Calculated properties

## cubic perovskite RbCaH₃, ε_biax = +2.4% in the (001) plane, all other strains zero
HSE03 results
calculated Eg^dir: 4.217 eV
strain energy per atom: 4.289 meV/atom
avg. in-plane stress (+ = tension): 1.388 GPa

## Cu₂GeSe₃ (space group Cm), fixed Cu₂GeS₃ cell
SOGGA11 results
electronic density of states near the Fermi level (within about 0.4 eV): 0.352 states/eV per atom